Relaxed structures from a DFT study of self-trapped holes (a peroxide at charge +2) in amorphous In-Zn oxide (In:Zn = 5:1)

They can include metastable forms and reference structures, such as a clean host or a free molecule. Learned potentials proposed many of the starting structures, and made any amorphous part.

A periodic cell (In60O102Zn12, charge +1, net moment 1 μB), relaxed in r2SCAN:
174
Lattice="13.2983 0 0 0 13.2983 0 0 0 13.2983" pbc="T T T"
In 12.566 2.253 0.018
O 8.129 12.759 0.012
In 4.219 7.354 0.181
In 1.223 8.556 0.182
Zn 6.181 13.197 0.191
In 6.814 5.34 0.26
O 8.434 8.425 0.255
In 7.989 10.523 0.289
In 12.534 5.479 0.449
In 0.931 11.757 0.398
O 0.848 0.704 0.515
O 0.492 3.807 0.645
In 11.077 9.09 0.676
O 3.124 12.237 0.794
In 10.118 13.026 0.824
O 3.176 8.899 1.035
O 3.345 2.603 1.093
O 13.092 9.935 1.097
O 10.065 10.937 1.207
O 3.311 5.422 1.251
O 0.564 6.941 1.256
O 5.914 6.92 1.449
O 11.562 1.199 1.559
Zn 10.039 4.086 1.562
O 8.541 5.632 1.557
O 6.082 1.026 1.737
In 1.868 3.88 2.196
In 7.777 7.835 2.227
O 11.534 5.099 2.317
O 7.602 10.006 2.399
In 0.143 0.6 2.597
O 8.938 2.871 2.626
O 10.104 8.453 2.557
O 1.078 11.997 2.574
In 4.76 2.295 2.672
Zn 4.611 5.971 2.697
Zn 3.09 12.248 2.817
O 9.297 13.135 2.753
O 5.893 4.395 2.905
Zn 0.165 10.332 3.049
In 7.574 1.05 3.098
Zn 10.678 6.721 3.088
In 9.692 10.52 3.212
O 1.119 2.226 3.285
In 1.047 7.12 3.259
In 8.074 4.724 3.449
In 10.507 1.481 3.518
O 3.666 0.63 3.699
O 3.185 6.893 3.726
O 0.983 5.037 3.763
O 4.114 11.003 3.808
O 3.491 3.585 3.939
O 1.345 9.081 3.89
In 6.222 10.597 3.897
O 11.993 13.284 3.923
O 7.561 6.802 4.068
O 11.782 10.408 4.132
O 12.396 7.03 4.187
O 5.485 8.72 4.196
O 6.737 12.588 4.213
In 3.398 9.054 4.404
O 6 2.031 4.526
In 12.166 4.787 4.47
O 9.984 5.471 4.48
O 11.451 2.835 4.757
O 8.77 1.346 4.894
In 2.346 1.874 4.932
In 5.406 4.09 5.011
O 8.674 10.722 4.97
In 2.62 5.258 5.184
Zn 5.918 7.241 5.241
In 11.801 8.664 5.285
In 5.087 13.294 5.348
O 7.513 4.402 5.467
In 12.218 12.137 5.573
In 8.448 12.722 5.626
O 4.634 5.832 5.877
In 8.701 6.288 5.97
O 9.937 8.087 6.107
O 0.715 1.198 6.171
In 7.451 2.413 6.262
O 1.755 6.642 6.406
O 10.689 0.119 6.462
O 3.559 0.852 6.483
O 2.524 3.528 6.488
O 12.872 4.636 6.485
O 3.555 8.949 6.529
In 10.959 2.22 6.641
O 5.286 11.542 6.619
Zn 9.255 9.889 6.699
O 6.833 0.488 6.825
O 0.498 11.556 6.794
O 6.853 7.05 6.943
O 11.139 10.712 6.893
O 5.626 3.451 7.096
O 12.571 8.221 7.156
O 9.12 2.736 7.413
In 0.632 2.994 7.404
O 8.539 11.644 7.481
In 1.729 13.16 7.486
In 0.126 6.313 7.635
In 3.21 7.248 7.722
In 3.933 2.471 7.822
In 4.102 10.364 7.937
O 9.224 5.971 8.001
In 6.071 5.342 8.072
In 12.77 10.166 8.149
In 6.645 12.106 8.131
In 10.561 7.581 8.176
In 10.339 12.362 8.211
O 12.055 2.504 8.351
Zn 7.123 8.385 8.401
O 8.942 9.047 8.545
O 2.088 1.758 8.605
O 3.154 12.142 8.736
O 4.247 5.889 8.946
O 6.097 10.073 8.891
O 11.898 6.101 9.103
O 1.472 6.942 9.193
O 3.686 8.694 9.315
O 0.472 13.217 9.346
In 8.845 2.474 9.384
O 0.815 4.068 9.357
O 9.536 0.457 9.538
O 7.158 3.991 9.545
O 4.882 1.978 9.636
O 11.543 8.934 9.575
O 0.95 10.236 9.589
O 11.718 11.709 9.58
O 6.777 6.902 9.668
In 12.046 4.045 9.887
In 8.534 5.666 9.998
O 6.565 12.686 10.15
O 10.021 3.957 10.289
In 4.494 0.094 10.421
In 1.525 2.29 10.511
In 4.88 7.223 10.534
In 1.903 8.628 10.462
In 9.592 9.415 10.529
In 1.883 11.844 10.564
In 12.107 0.103 10.802
In 1.627 5.511 10.765
O 9.716 7.275 10.798
In 11.884 7.208 11.014
In 6.056 10.557 10.976
In 6.155 2.721 11.141
O 4.085 11.458 11.118
O 12.811 2.104 11.215
Zn 12.538 10.263 11.158
O 2.462 0.544 11.28
In 8.539 13.099 11.273
O 8.131 2.011 11.378
O 8.171 10.724 11.351
O 2.651 3.801 11.454
O 12.926 5.393 11.573
O 0.126 8.456 11.669
O 2.676 7.12 11.792
O 0.027 11.985 11.827
O 5.103 8.836 11.948
Zn 9.375 3.482 12.116
O 8.355 5.224 12.136
O 10.885 9.87 12.073
O 10.545 0.206 12.16
O 5.12 5.912 12.222
O 5.037 0.961 12.298
O 1.992 10.291 12.306
Zn 9.292 6.856 12.778
O 5.923 3.522 13.039
In 3.934 4.19 13
In 3.972 10.501 13.111
O 10.925 3.654 13.207
O 11.211 7.083 13.185
O 5.969 11.201 13.204
In 3.037 0.87 13.285

A periodic cell (In60O102Zn12, charge +1, net moment 1 μB), relaxed in HSE06:
174
Lattice="13.2983 0 0 0 13.2983 0 0 0 13.2983" pbc="T T T"
In 12.565 2.258 0.032
In 6.805 5.36 0.21
In 4.209 7.349 0.153
O 8.362 8.406 0.248
In 1.238 8.53 0.156
Zn 6.173 13.19 0.207
In 7.98 10.504 0.279
In 0.945 11.746 0.403
O 0.847 0.692 0.523
In 12.525 5.486 0.46
O 0.47 3.81 0.67
In 11.12 9.105 0.665
O 3.116 12.232 0.787
In 10.095 13.022 0.813
O 3.181 8.889 0.999
O 3.349 2.584 1.095
O 13.117 9.924 1.086
O 3.295 5.392 1.243
O 10.052 10.933 1.218
O 0.549 6.95 1.256
O 5.888 6.893 1.422
O 8.499 5.615 1.547
O 11.568 1.18 1.551
Zn 10.031 4.094 1.577
O 6.082 1.029 1.759
In 1.86 3.848 2.203
In 7.75 7.807 2.2
O 11.535 5.105 2.32
O 7.593 9.974 2.4
O 10.13 8.444 2.508
In 0.126 0.587 2.596
O 1.064 11.996 2.567
In 4.742 2.266 2.691
O 8.934 2.89 2.662
Zn 4.593 5.931 2.678
O 9.281 13.206 2.706
Zn 3.071 12.254 2.823
O 5.884 4.379 2.933
In 7.571 1.066 3.108
Zn 10.689 6.724 3.099
Zn 0.19 10.311 3.051
In 1.055 7.093 3.245
In 9.71 10.446 3.201
O 1.15 2.18 3.277
In 8.054 4.731 3.448
In 10.505 1.484 3.516
O 3.68 0.608 3.736
O 3.177 6.875 3.724
O 4.073 10.934 3.729
O 0.995 5.018 3.767
In 6.147 10.596 3.793
O 3.495 3.556 3.949
O 1.348 9.041 3.897
O 11.99 13.294 3.941
O 7.581 6.808 4.048
O 11.813 10.379 4.149
O 12.412 7.016 4.196
O 6.717 12.546 4.221
O 5.475 8.737 4.256
In 3.388 9.021 4.432
O 6.011 2.017 4.534
In 12.169 4.788 4.481
O 9.987 5.477 4.484
O 11.439 2.844 4.76
O 8.771 1.312 4.898
In 2.356 1.876 4.945
In 5.414 4.067 5.018
O 8.792 10.755 4.961
In 2.634 5.257 5.188
Zn 5.949 7.223 5.231
In 11.853 8.648 5.297
In 5.113 0.018 5.386
O 7.522 4.393 5.464
In 12.197 12.131 5.579
In 8.428 12.701 5.61
O 4.654 5.813 5.838
In 8.732 6.282 5.973
O 9.983 8.082 6.109
O 0.748 1.238 6.194
In 7.473 2.408 6.255
O 1.788 6.626 6.43
O 10.722 0.134 6.492
O 3.569 0.868 6.497
O 2.542 3.54 6.495
O 12.902 4.666 6.487
In 10.971 2.216 6.64
O 3.525 8.969 6.556
Zn 9.303 9.901 6.691
O 5.252 11.587 6.67
O 6.843 0.49 6.82
O 0.484 11.601 6.807
O 6.887 7.023 6.935
O 11.153 10.737 6.921
O 5.635 3.446 7.103
O 12.605 8.25 7.169
O 9.132 2.726 7.408
In 0.656 3.023 7.413
O 8.535 11.652 7.466
In 1.736 13.185 7.495
In 0.144 6.339 7.634
In 3.207 7.269 7.744
In 3.938 2.473 7.83
O 9.258 5.99 8.001
In 4.095 10.378 7.952
In 6.089 5.34 8.053
In 6.654 12.107 8.135
In 10.578 7.603 8.176
In 12.769 10.206 8.162
In 10.322 12.386 8.219
O 12.067 2.554 8.328
Zn 7.144 8.386 8.389
O 8.957 9.056 8.537
O 2.096 1.783 8.624
O 3.125 12.135 8.748
O 4.294 5.934 8.921
O 6.089 10.07 8.889
O 11.919 6.13 9.099
O 1.487 6.924 9.211
O 3.671 8.7 9.333
In 8.844 2.486 9.375
O 0.803 4.07 9.39
O 0.474 13.214 9.357
O 9.441 0.455 9.511
O 7.173 4.008 9.529
O 4.887 1.975 9.646
O 11.538 8.948 9.574
O 0.938 10.237 9.604
O 11.687 11.747 9.592
O 6.803 6.91 9.659
In 12.037 4.082 9.847
In 8.547 5.68 9.982
O 6.55 12.674 10.147
O 10.028 3.961 10.271
In 4.497 0.102 10.449
In 1.519 2.298 10.522
In 4.92 7.241 10.51
In 1.889 8.621 10.461
In 9.595 9.421 10.52
In 1.9 11.828 10.574
In 1.591 5.517 10.804
O 9.725 7.286 10.789
In 12.121 0.074 10.855
In 11.877 7.22 11.018
In 6.051 10.556 10.971
In 6.164 2.736 11.115
O 4.094 11.466 11.122
O 12.826 2.059 11.244
Zn 12.533 10.26 11.156
O 2.457 0.543 11.278
O 8.154 10.691 11.348
In 8.52 13.112 11.268
O 8.123 2.029 11.364
O 2.622 3.813 11.475
O 12.895 5.401 11.582
O 0.113 8.46 11.665
O 2.595 7.133 11.848
O 0.043 11.969 11.839
O 5.099 8.832 11.923
Zn 9.382 3.505 12.1
O 8.356 5.248 12.115
O 10.873 9.864 12.074
O 10.519 0.178 12.15
O 5.085 5.924 12.191
O 5.023 0.956 12.316
O 2 10.289 12.296
Zn 9.294 6.887 12.765
O 5.91 3.555 12.985
In 3.922 4.178 13.002
In 3.969 10.498 13.104
O 10.909 3.635 13.225
O 11.212 7.096 13.184
O 5.96 11.179 13.22
In 3.021 0.86 13.284
O 8.115 12.735 13.284
